First-principles data

r2SCAN predicts that the strontium nickel tin germanide Sr2Ni4Sn3Ge (P-4m2) has an unscreened Drude plasma frequency ħω_p of 4.45 eV, a minimum unscreened plasma energy over polarizations of 3.02 eV, a lowest plasmon energy of 12.88 eV, a plasmonic quality factor −ε1/ε2 at 633 nm of 0.66, a solar absorptivity of the opaque material of 38 % and a luminous transmittance T_lum for a 10 nm thin film of 44 %.